DFT results

Compound  Space group  System  Method  Remark  Result
gaseous MoCl(CO)4⁻  -  anion of: tetracarbonylchloromolybdenum  ωB97M-V//ωB97X-D3(BJ)  -  multiplicity of the most stable spin state 1
CHOH(a) → COH(a) + H(a) on the Co(0001) facet  -  -  rev-vdW-DF2  this method missed its lab check; no saddle was found on the path  peak energy of the proposed reaction pathway with respect to the adsorbed reactant 0.16 eV
gas-phase reaction AlCl2(NEtMe) → AlCl(NEtMe) + Cl  -  -  ωB97M-V//PBE0-D3(BJ)  not checked against measurements  BDE at 298 K 505.4 kJ/mol; Gibbs energy change on reaction at 298 K and 1 bar 467 kJ/mol; Gibbs energy change on reaction at 500 K and 1 bar 440 kJ/mol; Gibbs energy change on reaction at 700 K and 1 bar 412 kJ/mol
Mg₂Rh  #139  relaxed using the r2SCAN functional  r2SCAN + SOC + Boltzmann transport with a constant relaxation time  the same calculation in r2SCAN missed its lab check on Hall coefficients for a constant mean free path  normal Hall coefficient at 295 K (low field along a, negative for n-type conduction) 0.030 ×10⁻¹⁰ m³/C; low-field ordinary Hall coefficient RH at 295 K for B ∥ c 1.93 ×10⁻¹⁰ m³/C; orientationally averaged weak-field ordinary Hall coefficient at 295 K 0.663 ×10⁻¹⁰ m³/C
organosilicate glass (SiCOH) with one methyl group to each Si (modelled as Si22C22O33H66)  -  reaction Si-O + H2 → Si-H + H-O of one molecule with one Si-O bond, at one 1.63 Å bond picked for a low transition state, with the attacked Si bonded to 3 O and 1 C, and the leaving O to 2 Si at an angle of 132° to the bond, in the product  r2SCAN+rVV10  the glass is a bond-switching model  q_Bader(attacked Si) 3.01 e; leaving O Bader charge -1.47 e; Bader effective charge of the attacking H atom from the molecule -0.66 e; Bader charge on the transferred H atom 0.65 e
Zr(NMe2)4 adsorbed on bare monoclinic HfO2(-111)  -  coverage 0.76 per nm², intact  r2SCAN+rVV10  -  adsorbate net charge from Bader analysis 0.09 e; vacuum level shift ΔE_vac due to adsorption -0.64 eV
In-substituted SiGe (F-43m, 0.926% In occupancy on the Ge site, 2.2×10²⁰ cm⁻³)  -  chemically ordered alloy, periodic neutral impurities, r2SCAN lattice of the undoped host, spin-orbit coupling neglected  LAK on r2SCAN geometries  not checked against measurements  rigid-band EV − EF of the undoped host at the same hole density 0.134 eV; electronic density of states at EF from the undoped band structure, held rigid with the same number of valence band holes 2.5e+21 per eV per cm³
BaTiO₃ crystallized in a perovskite lattice  -  film orientation (110), biaxial strain -2%, space group Amm2 (No. 38), pseudocubic frame with a ≤ b  DFT (LDA)  the same calculation in PBEsol on the r2SCAN+rVV10 structure missed its lab check  ε∞ along a 6.29; ε∞ along b 6.29; c-axis electronic dielectric constant 6.60
the gas-phase dissociation MoI5 → MoI4 + I  -  -  r2SCAN-D4//ωB97X-D3(BJ)  not checked against measurements  BDE(0 K) 0.71 eV
free-standing slab model of the anatase (I41/amd) TiO₂ (001) surface containing 8 cation layers  -  before adsorption  r2SCAN+rVV10  not checked against measurements  σ_surf along the 3.77 Å cell vector (tension-positive convention) -1.38 N/m; transverse surface stress (90° to the 3.77 Å cell axis, tensile > 0) 6.77 N/m; magnitude of the surface stress fxy (x along the 3.77 Å cell edge) 0.01 N/m
Ba3Ir4Ge16  I4/mmm  -  DFT-r2SCAN  -  a 6.557 angstrom; lattice parameter c 22.383 angstrom
an isolated pair of neutral V and Os atoms  -  lowest electronic state found, relative to the separate atoms  scalar-relativistic ωB97M-V  not checked against measurements  pair potential V(r) at r = 0.3 Å 9725.9 eV; pair potential V(r) at r = 0.35 Å 6488.6 eV; pair potential V(r) at r = 0.4 Å 4422.3 eV; pair potential V(r) at r = 0.45 Å 3089.6 eV; pair potential V(r) at r = 0.5 Å 2218.0 eV; pair potential V(r) at r = 0.6 Å 1211.7 eV